## amorphous Ta2O5 with 4.7 OH per nm², C atom (in C6H19N3OTa; bonded to 3 H and N; one of 6 alike) of the adsorbed product of the step O-Ta(NMe2)4* + H2O → O-Ta(NMe2)3(OH)* + HNMe2 (earlier: Ta(NMe2)5 binds at O-H and loses NMe2 as HNMe2), coverage 0.79 per nm²
r2SCAN+rVV10 results
remark: one small patch, and a learned potential made the glass; the surface is metastable, as it has a lower form; the product may have lower forms
smallest bonded C–H distance: 1.09 angstrom
maximum C–H bond length: 1.10 angstrom
length of the C–N bond: 1.46 angstrom
vertical offset Δz from the highest non-H atom of the pre-adsorption surface: 1.3 angstrom

## gas-phase reaction Si(CH3)3(NHSi(CH3)3) + Si(NH2)(OSiH3)3 → Si(CH3)3(NH2) + Si(CH3)3(NHSi(OSiH3)3), second reactant: a molecular model of an amino group on oxide; surface modeled: silicon oxynitride
r2SCAN-D4//ωB97X-D3(BJ) results
remark: not checked against measurements
H(TS) − H(separated reactants) at 298 K on the singlet (S = 0) surface: 94.0 kJ mol⁻¹

## orthorhombic ZrSi2 (Cmcm, orthorhombic), free-standing [001] NW (diameter 0.42 nm), 3-atom ZrSi2 repeat unit, competing spin configuration, largest moment 0.43 μB, sum of moments 0.45 μB
PBEsol on rescaled r2SCAN geometries results
remark: not checked against measurements; another spin state competes
ballistic conductance per unit cross-sectional area along the wire at 300 K: 1.18 ×10¹⁵ S/m²

## missing O atom near the interface of amorphous La2O3 with amorphous HfO2, 0.5 Å into the amorphous HfO2 from interface 1, total charge 0, reaction: the O vacancy + H2 → 2 H on its cations
RPBE results
remark: one path at one site in one model; may include a change elsewhere in the stack; not checked against measurements
ΔE_FS vs. neutral site + H2(g): -1.10 eV

## CO adsorbed on Al/Rh-terminated RhAl(110) precovered with 11.9 Al per nm², 1.01 nm² cell
rev-vdW-DF2 results
remark: this method missed its lab check on clean surfaces; the surface itself rearranges
E_ads (negative if bound): -0.89 eV
change in adsorbate binding energy from the clean surface (positive = weakened, negative = strengthened): 0.99 eV

## H–Si(100)(2×1) with one Si–H bond per dimer atom, gain peak (mostly the antisymmetric deformation of CH3 bonded to N; the higher in wavenumber of 2 such) in the infrared difference spectrum (after less before, reacting groups only, field normal to the surface, 20 cm-1 line width) of the step Si-H* + Hf(NEtMe)4 → Si-Hf(NEtMe)3* + HNEtMe, 1.2 nm² surface cell
r2SCAN+rVV10 results
remark: not checked against measurements; the product may have lower forms
per-cell gain in infrared absorption intensity, given as that of one equally tall line: 11 km/mol

## amorphous In-Ga oxide (In:Ga = 1:5), O atom (bonded to 1 In and 2 Ga at 1.87 to 2.09 Å), defect-free, quenched sample 5
r²SCAN results
remark: such values missed their lab check; a learned potential made the glass
¹⁷O C_Q: 4.66 MHz
quadrupolar asymmetry parameter η_Q: 0.40

## cubic MgO (Fm-3m, cubic), Sc–N defect pair (Sc_Mg–N_O), energetically preferred configuration in each charge state
r²SCAN results
remark: not checked against measurements
(0/+) charge transition level above the VBM: 0.81 eV
∂(ε(+1/0) − E_VBM)/∂P: -4 meV/GPa
linear pressure coefficient of E_CBM − ε(+1/0): 66 meV/GPa

## Si0.5Ge0.5(100), with OH on each dimer's Si and H on its Ge, on alternate sides of the row, Si atom (in Cl5Si2; bonded to 2 Cl and Si, and to O of the surface) of the adsorbed product of the step O-H* + Si2Cl6 → O-Si(SiCl3)Cl2* + HCl (SiCl3 = trichlorosilyl), coverage 0.82 per nm²
r2SCAN ΔSCF on r2SCAN+rVV10 geometries results
remark: not checked against measurements; one random arrangement of the alloy; the product may have lower forms
Si 2p3/2 core-level shift (CLS) from the line of Si with bonds to 3 Cl and to Si in gas-phase Si2Cl6: -1.86 eV
initial-state Si 2p3/2 binding energy shift with respect to Si bound to 3 Cl and another Si in gaseous Si2Cl6: -0.69 eV
core-hole screening contribution to the Si 2p3/2 binding energy shift with respect to Si bound to 3 Cl and another Si in gaseous Si2Cl6: -1.17 eV

## regular Ge-Ge bond site near the interface in model 2 of the GeO2/Ge(001) stack, 0.0 Å into the Ge from interface 1, total charge +1, reaction: Ge-H-Ge → Ge-Ge + H on a nearby anion
HISS results
remark: one path at one site in one model; the products have a lower arrangement; not checked against measurements
E_TS − E_FS: 2.46 eV
energy difference between final and initial states, E_f − E_i: -0.81 eV

## cubic Co (Fm-3m, cubic), [010]-oriented step edge on the (100) face, average over 8-fold coordinated Co atoms (neighbors within 2.94 Å) on the stepped (501) surface with 8.7 Å wide terraces and unreconstructed single-layer steps
GGA-PBEsol results
z − z_bulk (z along the outward normal of the vicinal surface): -0.05 angstrom
mean signed deviation of bond lengths from their bulk values: -1.1 %
centre of gravity of the occupied d states referenced to the Fermi energy: -2.06 eV
site-resolved magnetic moment: 1.80 μB

## tetragonal Lu2Au2In (P4/mbm, tetragonal)
TASK results
remark: not checked against measurements; the lattice has imaginary phonons at 295 K in one or more functionals
G/A (ballistic) across (001): 0.657 ×10¹⁵ S/m²
G/A (ballistic) across (100): 0.335 ×10¹⁵ S/m²
G/A (ballistic) across (110): 0.319 ×10¹⁵ S/m²
G/A (ballistic) across (101): 0.639 ×10¹⁵ S/m²
G/A (ballistic) across (111): 0.619 ×10¹⁵ S/m²
average Sharvin conductance per unit area over all plane orientations: 0.493 ×10¹⁵ S/m²

## hexagonal Re (P6_3/mmc, hexagonal)
GGA-PBEsol results
remark: in r2SCAN the structure is unstable, or nearly so, even before it's strained
cell parameter a: 2.756 angstrom
unit-cell parameter c: 4.453 angstrom

## Mo-site V in amorphous Mo2C, average over sites
PBEsol on r2SCAN geometries results
remark: not checked against measurements; a learned potential made the glass
substitution energy with bulk V and bulk Mo as reference states: -0.62 eV

## parallel bilayer of CdI2-type ZnCl2 on HfS2 in AbC CaB stacking, registry given bottom first, anions in caps, strained to a shared lattice constant a
optB86b-vdW results
remark: not checked against measurements
E − E(AbC AbC): 60.60 meV per unit cell
d_int (distance between the layers' facing atomic planes): 3.557 angstrom
electrostatic potential difference (vacuum above minus vacuum below): 104.4 mV

## reaction Si2H6* → 2 SiH3* on Ni-terminated δ-Ni2Si(100) (axes b < a < c) precovered with 5.7 Cl per nm², supercell area of 1.05 nm²
RPBE//rev-vdW-DF2 results
remark: a lower path, on which other bonds change too, may exist; the clean surface was searched harder than the layer
TS energy shift, covered minus clean surface, gas-referenced: 2.20 eV